Compound & Space group & Method & V/N [Å³/atom] \\
\hline
triclinic W$_2$Co$_2$Cs$_4$N$_7$ & No. 2 & r²SCAN & 22.1 \\
MgPtTe & F-43m & r2SCAN+rVV10 & 21.1 \\